First-principles data

dissolved hydrogen in tungsten containing 200 parts per million hafnium and held at 280 °C and +0.8 GPa
functional: PBE with harmonic transition-state theory and trapping
remark: positive pressure is hydrostatic tension
log10 D_eff (D_eff in m²/s): -8.538
log₁₀ of the permeability Φ in mol/(m·s·Pa^0.5): -17.74